With PBEsol (partly with r2SCAN force constants) + T-matrix and Boltzmann transport, we obtain for F on C's site in 4H-SiC (P63mc) (4H polytype, hexagonal (h) C site, charge -1, F relaxed off the site, no free-carrier scattering, 1e20 defects/cm³, 300 K, relaxation-time approximation) (remark: the same calculation in r2SCAN missed its lab check on dopants that give free carriers; the defect's scattering is probably a little low; from a small supercell, whose images affect the defect strongly) a phonon frequency f_50 at 50% of the accumulated κph of 2.3 THz and a phonon MFP at 50% thermal conductivity accumulation of 2300 nm.